Calculated properties

formula  space group  system  theory  γ_surf [J/m²]
trigonal InO3Sc  #156  (11-20) face, film 10.1 angstroms in thickness  MACE-MPA-0+D3(BJ) (machine-learned potential)  1.71